{"compound": "AuSnSb", "space_group": "F4̄3m, #216", "method": "MGGAC", "remark": "doubtful", "DOS within ~0.4 eV of E_F [states/eV per atom]": 0.301}
{"compound": "LaAgGa₂Al", "space_group": "I4̄m2, #119", "method": "PBEsol", "lowest zone-center optical phonon frequency (negative if imaginary) [cm-1]": 67.31}
{"compound": "Ba₄AlGaTe₈", "space_group": "Pm, #6", "method": "PBEsol", "longitudinal sound speed in the polycrystalline material [km s⁻¹]": 2.914, "transverse elastic wave velocity in the polycrystal [km s⁻¹]": 1.604, "θ_D from the mean sound velocity [K]": 162.4}
{"compound": "BaMgCu₂", "space_group": "R3̄m, #166", "method": "MACE-MPA-0 (machine-learned potential)", "lowest zone-center optical phonon frequency (negative if imaginary) [cm-1]": 57.45}